DFT results

rev-vdW-DF2 predicts that AuAgBaF12 (Pmm2) (remark: doubtful: the cell and its end members may not have kept one structure) has a ΔH_mix relative to BaAu2F12 (P-4m2) and BaAg2F12 (P-4m2) of -0.572 meV atom⁻¹.